rev-vdW-DF2 run on cyclo[CH₂CH₂CH₂CHCH₂CH₂CHCH]* on Ir(111) finished: shortest C–Ir bond length between adsorbate and surface = 2.14 Å, max. C-C bond length (adsorbate) = 1.53 Å